Simulation summary

YFeB14 (Imma); DFT (r2SCAN); N_4d(EF) of Y in states/(eV·Y atom) 0.32; N_3d(EF) of Fe in states/(eV·Fe atom) 0.34; N_2p(EF) of B in states/(eV·B atom) 0.045
Ba3MgIn3 (C2/m); DFT (r2SCAN); N_5d(EF) of Ba in states/(eV·Ba atom) 0.85; N_5s(EF) of In in states/(eV·In atom) 0.029; N_5p(EF) of In in states/(eV·In atom) 1.16
PbCuGd (P63/mmc, hexagonal); DFT (r2SCAN); N_5d(EF) of Gd in states/(eV·Gd atom) 0.37; N_4f(EF) of Gd in states/(eV·Gd atom) 0.019; N_3d(EF) of Cu in states/(eV·Cu atom) 0.053; N_6s(EF) of Pb in states/(eV·Pb atom) 0.006; N_6p(EF) of Pb in states/(eV·Pb atom) 0.12
Bi3In4Mg2 (P-1, triclinic); r2SCAN+rVV10; N_5s(EF) of In in states/(eV·In atom) 0.11; N_5p(EF) of In in states/(eV·In atom) 0.33; N_6s(EF) of Bi in states/(eV·Bi atom) 0.032; N_6p(EF) of Bi in states/(eV·Bi atom) 0.46
AgBi2 (C2/m); r2SCAN+rVV10; N_4d(EF) of Ag in states/(eV·Ag atom) 0.060; N_6s(EF) of Bi in states/(eV·Bi atom) 0.030; N_6p(EF) of Bi in states/(eV·Bi atom) 0.50
Ni4FeHf (F-43m, cubic); DFT (r2SCAN); N_5d(EF) of Hf in states/(eV·Hf atom) 0.36; N_3d(EF) of Fe in states/(eV·Fe atom) 0.57; N_3d(EF) of Ni in states/(eV·Ni atom) 0.27
Ru3MoNb4 (Pmmm, orthorhombic); DFT (r2SCAN); N_4d(EF) of Nb in states/(eV·Nb atom) 0.98; N_4d(EF) of Mo in states/(eV·Mo atom) 0.26; N_4d(EF) of Ru in states/(eV·Ru atom) 0.81
MgRhCuGa (F-43m); DFT (r2SCAN); N_4d(EF) of Rh in states/(eV·Rh atom) 0.69; N_3d(EF) of Cu in states/(eV·Cu atom) 0.12; N_4s(EF) of Ga in states/(eV·Ga atom) 0.068; N_4p(EF) of Ga in states/(eV·Ga atom) 0.50
Pd2Au2In3 (Cmmm); DFT (r2SCAN); N_4d(EF) of Pd in states/(eV·Pd atom) 0.20; N_5d(EF) of Au in states/(eV·Au atom) 0.090; N_5s(EF) of In in states/(eV·In atom) 0.12; N_5p(EF) of In in states/(eV·In atom) 0.31
Nb5GaGe2 (I4/mcm); DFT (r2SCAN); N_4d(EF) of Nb in states/(eV·Nb atom) 0.85; N_4s(EF) of Ga in states/(eV·Ga atom) 0.014; N_4p(EF) of Ga in states/(eV·Ga atom) 0.14; N_4s(EF) of Ge in states/(eV·Ge atom) 0.017; N_4p(EF) of Ge in states/(eV·Ge atom) 0.11
Li4Y3ThS8 (R-3m); DFT (r2SCAN); N_4d(EF) of Y in states/(eV·Y atom) 0.61; N_6d(EF) of Th in states/(eV·Th atom) 0.87; N_5f(EF) of Th in states/(eV·Th atom) 0.19; N_3p(EF) of S in states/(eV·S atom) 0.053
Mn2RbCs3Cl9 (P-3m1, trigonal); r2SCAN+U+rVV10; N_3d(EF) of Mn in states/(eV·Mn atom) 0.48; N_3p(EF) of Cl in states/(eV·Cl atom) 0.21
PdY6Se5 (C2/m, monoclinic); DFT (r2SCAN); N_4d(EF) of Y in states/(eV·Y atom) 0.46; N_4d(EF) of Pd in states/(eV·Pd atom) 0.062; N_4p(EF) of Se in states/(eV·Se atom) 0.048
Sn3P4 (C2/m, monoclinic); DFT (r2SCAN); N_5s(EF) of Sn in states/(eV·Sn atom) 0.12; N_5p(EF) of Sn in states/(eV·Sn atom) 0.16; N_3p(EF) of P in states/(eV·P atom) 0.21
In8Ir2Sr (Pbam, orthorhombic); DFT (r2SCAN); N_4d(EF) of Sr in states/(eV·Sr atom) 0.14; N_5d(EF) of Ir in states/(eV·Ir atom) 0.21; N_5s(EF) of In in states/(eV·In atom) 0.034; N_5p(EF) of In in states/(eV·In atom) 0.14
NaFe3(CO3)4 (R32); r2SCAN+U; N_3d(EF) of Fe in states/(eV·Fe atom) 2.54; N_2p(EF) of C in states/(eV·C atom) 0.019; N_2p(EF) of O in states/(eV·O atom) 0.066
GaY6Se4 (Cmcm, orthorhombic); r2SCAN+rVV10; N_4d(EF) of Y in states/(eV·Y atom) 0.78; N_4s(EF) of Ga in states/(eV·Ga atom) 0.017; N_4p(EF) of Ga in states/(eV·Ga atom) 0.25; N_4p(EF) of Se in states/(eV·Se atom) 0.065
Pt6CoMn (P4/mmm, tetragonal); DFT (r2SCAN); N_3d(EF) of Mn in states/(eV·Mn atom) 0.17; N_3d(EF) of Co in states/(eV·Co atom) 0.64; N_5d(EF) of Pt in states/(eV·Pt atom) 0.88
NbTiSb (Pnma, orthorhombic); DFT (r2SCAN); N_3d(EF) of Ti in states/(eV·Ti atom) 0.92; N_4d(EF) of Nb in states/(eV·Nb atom) 0.51; N_5s(EF) of Sb in states/(eV·Sb atom) 0.015; N_5p(EF) of Sb in states/(eV·Sb atom) 0.096
Bi6AuRh (C2/m, monoclinic); r2SCAN+rVV10; N_4d(EF) of Rh in states/(eV·Rh atom) 0.66; N_5d(EF) of Au in states/(eV·Au atom) 0.19; N_6s(EF) of Bi in states/(eV·Bi atom) 0.076; N_6p(EF) of Bi in states/(eV·Bi atom) 0.45
GaTiMn2 (Fm-3m, cubic); DFT (r2SCAN); N_3d(EF) of Mn in states/(eV·Mn atom) 0.71; N_3d(EF) of Ti in states/(eV·Ti atom) 0.66; N_4s(EF) of Ga in states/(eV·Ga atom) 0.033; N_4p(EF) of Ga in states/(eV·Ga atom) 0.33
PdBaSi2 (Pmmn, orthorhombic); DFT (r2SCAN); N_5d(EF) of Ba in states/(eV·Ba atom) 0.38; N_4d(EF) of Pd in states/(eV·Pd atom) 0.18; N_3p(EF) of Si in states/(eV·Si atom) 0.32
Mo2WTa2Si3 (Ibam, orthorhombic); DFT (r2SCAN); N_5d(EF) of Ta in states/(eV·Ta atom) 0.54; N_5d(EF) of W in states/(eV·W atom) 0.48; N_4d(EF) of Mo in states/(eV·Mo atom) 0.67; N_3p(EF) of Si in states/(eV·Si atom) 0.088
Zn4Cu2Ba3 (P-6m2, hexagonal); DFT (r2SCAN); N_5d(EF) of Ba in states/(eV·Ba atom) 0.84; N_3d(EF) of Cu in states/(eV·Cu atom) 0.047; N_3d(EF) of Zn in states/(eV·Zn atom) 0.005
ordered ZrSb0.5As0.25P0.25 (P-3m1, trigonal); DFT (r2SCAN); N_4d(EF) of Zr in states/(eV·Zr atom) 0.47; N_5s(EF) of Sb in states/(eV·Sb atom) 0.005; N_5p(EF) of Sb in states/(eV·Sb atom) 0.041; N_4s(EF) of As in states/(eV·As atom) 0.001; N_4p(EF) of As in states/(eV·As atom) 0.025; N_3p(EF) of P in states/(eV·P atom) 0.023
PtNi (Pmmm, orthorhombic); DFT (r2SCAN); N_3d(EF) of Ni in states/(eV·Ni atom) 1.27; N_5d(EF) of Pt in states/(eV·Pt atom) 0.75
InPdHf (P-62c, hexagonal); DFT (r2SCAN); N_5d(EF) of Hf in states/(eV·Hf atom) 0.66; N_4d(EF) of Pd in states/(eV·Pd atom) 0.13; N_5s(EF) of In in states/(eV·In atom) 0.019; N_5p(EF) of In in states/(eV·In atom) 0.16
GaCoFe14 (Cmmm, orthorhombic); DFT (r2SCAN); N_3d(EF) of Fe in states/(eV·Fe atom) 0.41; N_3d(EF) of Co in states/(eV·Co atom) 0.16; N_4s(EF) of Ga in states/(eV·Ga atom) 0.053; N_4p(EF) of Ga in states/(eV·Ga atom) 0.22
InTiHf2 (I4/mmm, tetragonal); DFT (r2SCAN); N_5d(EF) of Hf in states/(eV·Hf atom) 0.66; N_3d(EF) of Ti in states/(eV·Ti atom) 0.73; N_5s(EF) of In in states/(eV·In atom) 0.020; N_5p(EF) of In in states/(eV·In atom) 0.36
Ca3Ga2Ge2 (C2/m); DFT (r2SCAN); N_3d(EF) of Ca in states/(eV·Ca atom) 0.25; N_4s(EF) of Ga in states/(eV·Ga atom) 0.015; N_4p(EF) of Ga in states/(eV·Ga atom) 0.30; N_4s(EF) of Ge in states/(eV·Ge atom) 0.019; N_4p(EF) of Ge in states/(eV·Ge atom) 0.26
PtCo4 (I4/m, tetragonal); DFT (r2SCAN); N_3d(EF) of Co in states/(eV·Co atom) 0.93; N_5d(EF) of Pt in states/(eV·Pt atom) 0.38
W18O49 (P2/m, monoclinic); r2SCAN+U; N_5d(EF) of W in states/(eV·W atom) 0.27; N_2p(EF) of O in states/(eV·O atom) 0.025